DFT results

r2SCAN ΔSCF on r2SCAN+rVV10 geometries run on pristine Cu(100), O atom (bonded to H and C, and to Cu of the surface; donating an H bond to O) of intact adsorbed hexafluoroacetylacetone (enol), adsorbed at an areal density of 0.99/nm² (remark: its lab check passed, but had no case like this) finished: O 1s core-level binding energy relative to EF (calibrated against one experimental peak) = 532.45 eV
r2SCAN ΔSCF on r2SCAN+rVV10 geometries run on hydroxylated monoclinic HfO2(-111), with 2.3 terminal OH and 2.3 bridging OH per nm², surface O atom (bonded to 3 Hf, and to Hf of the adsorbate; 1.1 Å below the adsorbate-free surface's top heavy atom) beside intact adsorbed Hf(OtBu)4, coverage 0.57 per nm² (remark: its lab check passed, but had no case like this) finished: O 1s BE (vs. E_vac of the adsorbate-free surface, one-point calibration to experiment) = 535.11 eV, binding energy offset of the oxygen 1s photoemission peak from the substrate's own peak = -0.09 eV, initial-state term of ΔEB(O 1s) relative to the substrate line = -0.11 eV, final-state contribution to the O 1s core-level shift relative to the substrate peak = 0.02 eV
r2SCAN ΔSCF on r2SCAN+rVV10 geometries run on OH-terminated α-cristobalite SiO2(101) bearing 4.9 single Si–OH groups per square nanometer, O atom (in C3H8O3V; bonded to C and V) of the adsorbed product of the step O-VO(OiPr)2* + H2O → O-VO(OH)(OiPr)* + iPrOH (earlier: VO(OiPr)3 binds at O-H and loses OiPr as iPrOH), adsorbed at an areal density of 0.61/nm² (remark: its lab check passed, but had no case like this; the product may have lower forms) finished: O 1s BE (vs. E_vac of the adsorbate-free surface, one-point calibration to experiment) = 537.52 eV, binding energy offset of the oxygen 1s photoemission peak from the substrate's own peak = -0.46 eV, initial-state term of ΔEB(O 1s) relative to the substrate line = 0.58 eV, final-state contribution to the O 1s core-level shift relative to the substrate peak = -1.04 eV
PBEsol ΔSCF on r2SCAN+rVV10 geometries run on hydroxylated hexagonal (wurtzite) ZnO(10-10) with terminal OH at 3.0, bridging OH at 3.0 and H2O at 3.0 per nm², surface O atom (bonded to H and Zn, and to Hf of the adsorbate; donating an H bond to O; 0.1 Å below the adsorbate-free surface's top heavy atom) beside the adsorbed product of the step O-H* + Hf(NEtMe)4 → O-Hf(NEtMe)3* + HNEtMe, adsorbed at an areal density of 0.75/nm² (remark: its lab check passed, but had no case like this; the product may have lower forms) finished: O 1s BE (vs. E_vac of the adsorbate-free surface, one-point calibration to experiment) = 535.46 eV, binding energy offset of the oxygen 1s photoemission peak from the substrate's own peak = 0.41 eV
HSE06 ΔSCF on r2SCAN+rVV10 geometries run on hydroxyl-terminated bixbyite In2O3(111) with 3.4 bridging OH groups per square nanometer, O atom (in C4H13N2OSn; bonded to H and Sn) of the adsorbed product of the step O-Sn(NMe2)3* + H2O → O-Sn(NMe2)2(OH)* + HNMe2 (earlier: Sn(NMe2)4 binds at O-H and loses NMe2 as HNMe2), adsorbed at an areal density of 0.56/nm² (remark: its lab check passed, but had no case like this; the product may have lower forms) finished: O 1s BE (vs. E_vac of the adsorbate-free surface, one-point calibration to experiment) = 535.06 eV, binding energy offset of the oxygen 1s photoemission peak from the substrate's own peak = 1.23 eV
HSE06 ΔSCF on r2SCAN+rVV10 geometries run on p(2×2) asymmetric-dimer reconstruction of clean Ge(100), O atom (bonded to Mo) of intact adsorbed MoOCl4, adsorbed at an areal density of 0.78/nm² (remark: its lab check passed, but had no case like this; at best metastable, as a reacted form is lower; less sure, as electrons probably drifted into a level that the hole pulls down) finished: O 1s BE (vs. E_vac of the adsorbate-free surface, one-point calibration to experiment) = 536.52 eV
r2SCAN ΔSCF on r2SCAN+rVV10 geometries run on amorphous Al2O3 bearing 7.2 fluorine atoms per square nanometer, O atom (bonded to C; one of 5 alike) of intact adsorbed W(CO)6, adsorbed at an areal density of 0.90/nm² (remark: its lab check passed, but had no case like this; one small patch, and a learned potential made the glass; the surface is metastable, as it has a lower form) finished: O 1s BE (vs. E_vac of the adsorbate-free surface, one-point calibration to experiment) = 540.09 eV, binding energy offset of the oxygen 1s photoemission peak from the substrate's own peak = 2.37 eV, initial-state term of ΔEB(O 1s) relative to the substrate line = 2.54 eV, final-state contribution to the O 1s core-level shift relative to the substrate peak = -0.17 eV
PBEsol ΔSCF on r2SCAN+rVV10 geometries run on bare Al(111), O atom (in CO; bonded to C; O-C 1.14 Å) of the adsorbed product of the step Co(C5H5)(CO)* → Co(C5H5)* + CO* (earlier: CoCp(CO)2 dissociates at its bond to CO), coverage 0.91 per nm² (remark: its lab check passed, but had no case like this; the product may have lower forms) finished: O 1s core-level binding energy relative to EF (calibrated against one experimental peak) = 532.68 eV
LAK ΔSCF on r2SCAN geometries run on TiN(001)/a-HfO2/a-SiO2/TiN(001) with 1.7 nm⁻² of excess O, O atom (bonded to 2 Hf at 2.05 to 2.14 Å and 1 Ti at 2.06 Å; 2.8 Å from the defect's centre; 2.1 Å into the amorphous HfO2 from the electrode's outer plane) at an N vacancy (in the electrode's outer plane against the amorphous HfO2) in a stack (remark: atoms' shifts narrowly missed their lab check; one small model of the interface; the stack has a lower, rebuilt form; the oxide's binding energies are probably too high) finished: Fermi-level-referenced O 1s binding energy (calibrated with one measured line) = 530.70 eV
HSE06 ΔSCF on r2SCAN+rVV10 geometries run on bare Si0.5Ge0.5(100), with buckled dimers (p(2×2)), O atom (bonded to 2 O) of intact adsorbed O3, coverage 0.82 per nm² (remark: one random arrangement of the alloy; at best metastable, as a reacted form is lower; less sure, as electrons probably drifted into a level that the hole pulls down) finished: O 1s BE (vs. E_vac of the adsorbate-free surface, one-point calibration to experiment) = 538.07 eV
LAK ΔSCF on r2SCAN geometries run on TiN(001)/a-ZrO2/TiN(001) stack with 5.2 extra O atoms per nm², O atom (bonded to 1 Ti at 1.97 Å and 2 Zr at 2.09 to 2.10 Å; 0.4 Å from the defect's centre; 2.0 Å into the amorphous ZrO2 from the electrode's outer plane) at an O vacancy (2.0 Å into the amorphous ZrO2 from the electrode's outer plane) in a stack (remark: atoms' shifts narrowly missed their lab check; one small model of the interface; includes a wider rearrangement of the stack; atoms move off their sites; the defect has rebonded away from its first site; the oxide's binding energies are probably too high) finished: Fermi-level-referenced O 1s binding energy (calibrated with one measured line) = 530.45 eV
PBEsol ΔSCF on r2SCAN+rVV10 geometries run on pristine Co(0001), O atom (bonded to 2 H, and to Co of the surface) of intact adsorbed H2O, adsorbed at an areal density of 1.19/nm² finished: O 1s core-level binding energy relative to EF (calibrated against one experimental peak) = 533.18 eV
PBEsol ΔSCF on r2SCAN geometries run on TiN(111)/orthorhombic Hf0.5Zr0.5O2/TiN(111) stack with 5.6 additional O atoms per nm², O atom (bonded to 1 Hf at 2.07 Å and 3 Ti at 2.09 to 2.34 Å; 2.9 Å from the defect's centre; 1.3 Å outside the electrode's outer plane that the polarization points towards) at Cl on N's site (0.9 Å into the electrode from the electrode's outer plane that the polarization points towards) in a stack (remark: atoms' shifts narrowly missed their lab check; one small model of the interface; the oxide has a head-to-head domain wall; the oxide's binding energies are probably too high) finished: Fermi-level-referenced O 1s binding energy (calibrated with one measured line) = 531.41 eV
PBEsol ΔSCF on r2SCAN+rVV10 geometries run on pristine Ta(110), O atom (in C5MoO5; bonded to C, and to 3 Ta of the surface; one of 3 alike) of the adsorbed product of the step Mo(CO)6 → Mo(CO)5* + CO*, adsorbed at an areal density of 0.81/nm² (remark: its lab check passed, but had no case like this; the product may have lower forms) finished: O 1s core-level binding energy relative to EF (calibrated against one experimental peak) = 532.30 eV
r2SCAN ΔSCF on r2SCAN+rVV10 geometries run on amorphous InGaZnO4 with 6.9 OH groups/nm², O atom (in C2H7O3Sn; bonded to H and Sn) of the adsorbed product of the step O-Sn(OMe)3* + H2O → O-Sn(OH)(OMe)2* + MeOH (earlier: Sn(OMe)4 monomer binds at O-H and loses OMe as MeOH), adsorbed at an areal density of 0.86/nm² (remark: its lab check passed, but had no case like this; one small patch, and a learned potential made the glass; the surface is metastable, as it has a lower form; the product may have lower forms) finished: O 1s BE (vs. E_vac of the adsorbate-free surface, one-point calibration to experiment) = 536.77 eV, binding energy offset of the oxygen 1s photoemission peak from the substrate's own peak = 2.23 eV, initial-state term of ΔEB(O 1s) relative to the substrate line = 0.59 eV, final-state contribution to the O 1s core-level shift relative to the substrate peak = 1.64 eV
r2SCAN ΔSCF on r2SCAN+rVV10 geometries run on hydroxylated anatase TiO2 (001) facet with 4.7 singly coordinated OH groups per nm², surface O atom (bonded to H and Ti, and to Ti of the adsorbate; 0.3 Å above the adsorbate-free surface's top heavy atom) beside the adsorbed product of the step O-H* + TiBr4 → O-TiBr3* + HBr, adsorbed at an areal density of 0.78/nm² (remark: its lab check passed, but had no case like this; the real surface's full reconstruction is left out; the product may have lower forms) finished: O 1s BE (vs. E_vac of the adsorbate-free surface, one-point calibration to experiment) = 537.32 eV, binding energy offset of the oxygen 1s photoemission peak from the substrate's own peak = 1.67 eV, initial-state term of ΔEB(O 1s) relative to the substrate line = 0.52 eV, final-state contribution to the O 1s core-level shift relative to the substrate peak = 1.15 eV
HSE06 ΔSCF on r2SCAN+rVV10 geometries run on bare (111) surface of cubic bixbyite Y2O3, O atom (in C5H7O2; bonded to C, and to Y of the surface) of reacted acetylacetone (enol) (split into C5H7O2 (on Y) and H (on O)), adsorbed at an areal density of 0.52/nm² (remark: its lab check passed, but had no case like this; other products may be lower) finished: O 1s BE (vs. E_vac of the adsorbate-free surface, one-point calibration to experiment) = 536.57 eV, binding energy offset of the oxygen 1s photoemission peak from the substrate's own peak = 2.82 eV
LAK ΔSCF on r2SCAN geometries run on amorphous HfO2 capacitor with Ti3AlC(001) electrodes, O atom (bonded to 4 Hf at 2.02 to 2.56 Å; 3.6 Å from the defect's centre; 3.3 Å into the amorphous HfO2 from the electrode's outer plane) at an O vacancy (3.8 Å into the amorphous HfO2 from the electrode's outer plane) in a stack (remark: atoms' shifts narrowly missed their lab check; one small model of the interface; the stack's own moments are left out; the oxide's binding energies are probably too high) finished: Fermi-level-referenced O 1s binding energy (calibrated with one measured line) = 531.24 eV
HSE06 ΔSCF on r2SCAN+rVV10 geometries run on hydroxylated rutile-phase SnO2(110) with 4.7 on-top OH and 4.7 bridging OH per square nanometre, surface O atom (bonded to Sn, and to W of the adsorbate; 0.1 Å above the adsorbate-free surface's top heavy atom) beside the adsorbed product of the step O-H* + WF6 → O-WF5* + HF, adsorbed at an areal density of 0.78/nm² (remark: its lab check passed, but had no case like this; the product may have lower forms) finished: O 1s BE (vs. E_vac of the adsorbate-free surface, one-point calibration to experiment) = 537.01 eV, binding energy offset of the oxygen 1s photoemission peak from the substrate's own peak = 0.98 eV
RPBE ΔSCF on r2SCAN+rVV10 geometries run on O-covered Ir(111) (0.25 ML, fcc sites, 2×2), surface O atom (bonded to 3 Ir, and to Al of the adsorbate; 0.1 Å above the adsorbate-free surface's top heavy atom) beside intact adsorbed Al(NMe2)3, adsorbed at an areal density of 0.98/nm² (remark: its lab check passed, but had no case like this) finished: O 1s core-level binding energy relative to EF (calibrated against one experimental peak) = 530.78 eV
PBEsol ΔSCF on r2SCAN+rVV10 geometries run on clean NiSi(010) (Pnma setting, b the shortest axis), O atom (bonded to C, and to Si of the surface) of intact adsorbed HCHO, adsorbed at an areal density of 0.89/nm² (remark: its lab check passed, but had no case like this; the thin slab distorts; the surface is metastable, as it has a lower form) finished: O 1s core-level binding energy relative to EF (calibrated against one experimental peak) = 531.21 eV
PBEsol ΔSCF on r2SCAN+rVV10 geometries run on clean 4H-SiC(11-20) surface, O atom (bonded to C, and to Si of the surface) of intact adsorbed acetylacetone (enol), adsorbed at an areal density of 0.93/nm² (remark: at best metastable, as a reacted form is lower) finished: O 1s BE (vs. E_vac of the adsorbate-free surface, one-point calibration to experiment) = 536.64 eV
r2SCAN ΔSCF on r2SCAN+rVV10 geometries run on OH/H-terminated AlN(10-10) (one OH on each top-layer Al, one H on each top-layer N), surface O atom (bonded to H and Al, and to Hf of the adsorbate; accepting an H bond from N, donating an H bond to O; level with the adsorbate-free surface's top heavy atom) beside reacted Hf(NMe2)4 (split into C6H18HfN3 (on O) and C2H7N (with H from the slab, with no bond to the surface)), adsorbed at an areal density of 1.08/nm² (remark: its lab check passed, but had no case like this; the surface is metastable, as it has a lower form; other products may be lower) finished: O 1s BE (vs. E_vac of the adsorbate-free surface, one-point calibration to experiment) = 536.58 eV
PBEsol ΔSCF on r2SCAN+rVV10 geometries run on Si(111) surface with each topmost Si atom capped by one CH3, O atom (in HO2Ru; bonded to Ru, and to 2 Si of the surface) of reacted RuO4 (split into HORu (with H from the slab, on C) and 3 × O (on Si)), adsorbed at an areal density of 0.87/nm² (remark: its lab check passed, but had no case like this; other products may be lower) finished: O 1s BE (vs. E_vac of the adsorbate-free surface, one-point calibration to experiment) = 535.88 eV